TPSS run on S4 Sn1 Ti1 (P-3m1), +1.6% (0001) biaxial strain (remark: doubtful: the gap is so narrow that the bands may be inverted) finished: electron effective mass = 0.73 electron masses
DFT (r2SCAN) run on ScIn3O6 (Cm) (remark: doubtful: two programs disagree under PBEsol) finished: hole mass (harmonic mean over directions) = 2.072 m_e